First-principles data

hydroxylated bixbyite In2O3(111), with 3.4 bridging OH per nm², band of the Mo-Cl stretch of Cl bonded to Mo (mixed with the skeletal bend at Mo bonded to Cl and three O; one mode per cell) at the reacting site after the step O-H* + MoO2Cl2 → O-MoO2Cl* + HCl, 1.8 nm² cell by PBEsol (remark: not checked against measurements; noisy force constants; the product may have lower forms; rough, from few k-points) → per-cell infrared absorption intensity summed over x and y in the surface plane 2.0 km/mol